Computed values

1. bare InAs(110), surface As atom (bonded to 3 In, and to Hf of the adsorbate; 0.4 Å below the adsorbate-free surface's top heavy atom) beside the adsorbed product of the step HfCl4 → HfCl3* + Cl*, coverage 0.64 per nm²: PBEsol ΔSCF on r²SCAN+rVV10 geometries (remark: its lab check passed, but had no case like this; the product may have lower forms) ΔEB(As 3d5/2) relative to the substrate line 0.21 eV
2. Y-for-Ta substitution in amorphous Ta39Al14N47, site-averaged: RPBE on r²SCAN geometries (remark: not checked against measurements; a learned potential made the glass; some hops don't start from their lowest state; sites were chosen for an easy hop of the host's atom) binding energy of the solute–V_Ta pair at neighbouring sites (positive = bound) 0.30 eV, hopping barrier to a neighbouring vacant Ta site 0.79 eV, Q − Q_self for the vacancy hop, with Ta as the self-diffusing atom (barrier difference less binding) -1.19 eV
3. (101) surface of α-cristobalite SiO2 with 4.9 Q³ silanols/nm², band of the Si-O stretch of O bonded to Hf and Si (mixed with the Hf-O stretch of O bonded to Hf and Si; one mode per cell) at the reacting site after the step O-HfCl(OH)2* + H2O → O-Hf(OH)3* + HCl (earlier: HfCl4 binds at O-H and loses Cl as HCl, then H2O replaces the grafted group's Cl with OH, releasing HCl (twice)), in-plane cell area of 1.6 nm²: r²SCAN+rVV10 (remark: not checked against measurements; the product may have lower forms) out-of-plane IR intensity per cell 350 km/mol
4. shorted capacitor of tetragonal (P4mm) PbTiO3 (001) on SrO-ended SrRuO3(001) and under Pd(001), 17 cation planes thick, ending in TiO2, cubic perovskite SrRuO3 and fcc Pd strained to fit the film, abrupt single-domain model, polarized toward the top interface: TASK on r²SCAN+rVV10 geometries (remark: not checked against measurements; sensitive to spin; a band edge is near the Fermi level in r2SCAN+rVV10, so carriers may spill into the film) normal component of the electric field within the film (negative if directed against the polarisation) -4.8 MV/cm